When the reaction of Pt(CH3)I(CO)2 with HI to form PtI2(CO)2 and CH4 in the gas phase is calculated with PBE0-D3(BJ)//ωB97X-D3(BJ) (remark: the same calculation in ωB97M-V missed its lab check on transition metals' reaction enthalpies), the ΔH_rxn at 298 K is -122.1 kJ/mol.
When the metathesis reaction IrF6 + Ga(CH3)3 → Ir(CH3)F5 + Ga(CH3)2F in the gas phase is calculated with PW6B95-D3(BJ)//ωB97X-D3(BJ) (remark: not checked against measurements; strong spin-orbit coupling is left out), the ΔH_rxn at 298 K is -133.2 kJ/mol.
We ran r²SCAN-D4//ωB97X-D3(BJ) on the gas-phase reaction Hf(N(CH3)2)4 + C6H5OH → Hf(OC6H5)(N(CH3)2)3 + HN(CH3)2 (second reactant: a molecular model of a phenolic hydroxyl; surface modeled: an oxidised carbon mask, or a resist) (remark: not checked against measurements) and found that its ΔH_rxn at 298 K is -80.6 kJ/mol.
We ran r²SCAN-D4//ωB97X-D3(BJ) on the reaction of RhHF5 with H2 to form RhH2F4 and HF in the gas phase (remark: the same calculation in ωB97M-V missed its lab check on transition metals' reaction enthalpies; a species has a lower, rearranged form; a species is a high-lying quartet, not what would really form) and found that its ΔH_rxn at 298 K is -3.3 kJ/mol.
We ran PW6B95-D3(BJ)//ωB97X-D3(BJ) on the reaction of TiF4 with HBr to form TiBrF3 and HF in the gas phase (remark: the same calculation in ωB97M-V missed its lab check on transition metals' reaction enthalpies) and found that its ΔH_rxn at 298 K is 26.7 kJ/mol.
We ran r²SCAN-D4//ωB97X-D3(BJ) on the gas-phase reaction SiH3N(CH3)2 + Ga(CH3)3 → SiH2(CH3)(N(CH3)2) + GaH(CH3)2 (remark: not checked against measurements) and found that its ΔH_rxn at 298 K is -15.2 kJ/mol.
We ran ωB97M-V//ωB97X-D3(BJ) on the gas-phase insertion MoOCl3 + SiF2 → MoO(SiClF2)Cl2 (remark: this method missed its lab check on transition metals' reaction enthalpies) and found that its ΔH_rxn at 298 K is -158.5 kJ/mol, its ΔG_rxn (100 °C, 1 bar) is -91.7 kJ/mol, its ΔG_rxn (200 °C, 1 bar) is -73.1 kJ/mol, its ΔG_rxn (300 °C, 1 bar) is -54.7 kJ/mol and its ΔG_rxn (400 °C, 1 bar) is -36.3 kJ/mol.
When the protolysis reaction ZrF4(g) + CH3CH(CH3)OH(g) → Zr(CH3CH(CH3)O)F3(g) + HF(g) is calculated with ωB97M-V//ωB97X-D3(BJ) (remark: this method missed its lab check on transition metals' reaction enthalpies), the ΔH_rxn at 298 K is 26.5 kJ/mol, the ΔG_rxn (100 °C, 1 bar) is 31.1 kJ/mol, the ΔG_rxn (200 °C, 1 bar) is 33.3 kJ/mol, the ΔG_rxn (300 °C, 1 bar) is 35.6 kJ/mol and the ΔG_rxn (400 °C, 1 bar) is 37.9 kJ/mol.
When the gas-phase ligand exchange ScCp2Cl + SiH3N(CH3)2 → Sc(N(CH3)2)Cp2 + SiH3Cl is calculated with ωB97M-V//ωB97X-D3(BJ) (remark: not checked against measurements), the ΔH_rxn at 298 K is 90.4 kJ/mol, the ΔG_rxn (100 °C, 1 bar) is 105.2 kJ/mol, the ΔG_rxn (200 °C, 1 bar) is 109.0 kJ/mol, the ΔG_rxn (300 °C, 1 bar) is 112.8 kJ/mol and the ΔG_rxn (400 °C, 1 bar) is 116.4 kJ/mol.
When the reaction of MoO2Cl2 with PH3 to form MoO2(PH2)Cl and HCl in the gas phase is calculated with ωB97M-V//ωB97X-D3(BJ) (remark: this method missed its lab check on transition metals' reaction enthalpies), the ΔH_rxn at 298 K is 76.6 kJ/mol, the ΔG_rxn (100 °C, 1 bar) is 75.6 kJ/mol, the ΔG_rxn (200 °C, 1 bar) is 75.0 kJ/mol, the ΔG_rxn (300 °C, 1 bar) is 74.3 kJ/mol and the ΔG_rxn (400 °C, 1 bar) is 73.4 kJ/mol.
When gas-phase abstraction from MoCl4 by GeH3 to form MoCl3 and GeH3Cl is calculated with PBE0-D3(BJ)//ωB97X-D3(BJ) (remark: the same calculation in ωB97M-V missed its lab check on transition metals' reaction enthalpies), the ΔH_rxn at 298 K is -70.6 kJ/mol.
We ran ωB97M-V//ωB97X-D3(BJ) on the gas-phase ligand exchange PtH(CH3)(cod) + SiH4 → PtH2(cod) + SiH3CH3 (cod: 1,5-cyclooctadiene) (remark: not checked against measurements) and found that its ΔH_rxn at 298 K is -42.7 kJ/mol, its ΔG_rxn (100 °C, 1 bar) is -46.7 kJ/mol, its ΔG_rxn (200 °C, 1 bar) is -48.1 kJ/mol, its ΔG_rxn (300 °C, 1 bar) is -49.5 kJ/mol and its ΔG_rxn (400 °C, 1 bar) is -50.9 kJ/mol.